Compound; Symmetry; System; Method; Result; expt.
Si2O; No. 194; -; r²SCAN+D4; "ρ 2.27 g/cm³; formation energy with respect to competing phases 406 meV atom⁻¹; DOS at the Fermi level 0.09 per eV per atom"; -
ZnSbAsO4; No. 55; -; Meep, on r²SCAN+rVV10 with the gap of HSE06; "wire-grid extinction ratio (ER) at λ = 193 nm 31.9 dB; 193 nm transmittance as a wire-grid polarizer 31 %"; -
Tl2ReTcS4; No. 1; temperature: 300; self-consistent phonons (a learned potential corrected by r²SCAN+rVV10, on DFT's structure as the potential relaxed it when warm); "lowest static phonon frequency in the supercell at room temperature (SCPH, r2SCAN-corrected potential) 14 1/cm; static-limit frequency of the lowest-lying mode that doubles the unit cell, from SCPH at room temperature with a machine-learned potential corrected to the r2SCAN level 14 1/cm; static SCPH frequency of the lowest zone-center optical mode at room temperature using an r2SCAN-corrected MLIP 21 1/cm; lowest optical phonon frequency at q = 0 in the static limit, if the mode is polar, at room temperature from SCPH with a machine-learned potential corrected to r2SCAN 21 1/cm; lattice anharmonicity σ at room temperature calculated by SCPH with an r2SCAN+rVV10-corrected machine-learning force field 0.18; SCPH volume V at room temperature with an interatomic potential corrected to the r2SCAN level 23.69 Å^3/atom"; -
BaTiSi2O7; No. 100; -; DFT-HSE06; theoretical E_gap 5.2 eV; -
MgZnGe2As4; No. 17; -; r²SCAN+rVV10; magnetization M 0.0 μB/atom; -
Zn3SiP2Se2; No. 115; -; DFT-HSE06; theoretical E_gap 1.4 eV; -
Sc2HOS (01-11); No. 156; -; DFT-r2SCAN; surface energy γ 0.7 J m⁻²; -
WTeSe; No. 164; -; r²SCAN+rVV10; magnetization M 0.0 μB/atom; -
Mg19CoO20; No. 123; -; r²SCAN+U; formation energy -3.0 eV/atom; -
zirconium dichloride (ZrCl2); No. 194; -; optB86b-vdW; formation energy -1.9 eV/atom; ZrCl2 (phase not stated): formation enthalpy -120 kcal/mol (single crystal, 298.15 K)
Cu3CdO4; No. 223; -; r²SCAN+U; "largest atom-resolved magnetic moment 0.60 μB; magnetization 0.00 T; lowest energy among non-FM spin configurations, referenced to FM -70 meV per magnetic atom"; -
SiC4; No. 224; -; DFT-r2SCAN; "G 10 GPa; E-modulus 30 GPa"; -
Fe4Co4BeAl3Si4; P-43m; spin-orbit: if heavy; DFT-r2SCAN; "electrical resistivity due to phonon scattering at room temperature in the direction of highest conductivity (r²SCAN plus any spin-orbit coupling correction) 2.95 μΩ cm; resistivity anisotropy ρ_max/ρ_min (r2SCAN, with any spin-orbit correction) 1.00; phonon contribution to the resistivity at 77 K from Ziman's formula with the r2SCAN functional and any spin-orbit coupling (SOC) correction 0.18 μΩ cm; phonon-limited TCR at room temperature (r2SCAN, including any SOC correction) 0.457 % per K; Drude relaxation time at room temperature (r2SCAN, with any spin-orbit correction) 122.5 fs; r²SCAN intraband plasma frequency with spin-orbit coupling correction, if any 3.68 eV"; -
AgGaGe2P4; No. 82; -; DFT-r2SCAN; "ρ 4.49 g/cm³; formation energy with respect to competing phases 23 meV atom⁻¹; crystal binding energy relative to isolated atoms 3.52 eV/atom"; -
Li5Ir4F; No. 10; -; r²SCAN+rVV10, from the Fermi surface; mean intraband plasma frequency 3.69 eV; -
Mo4BS8Cl3; No. 174; -; r²SCAN+rVV10; incompressibility 34 GPa; -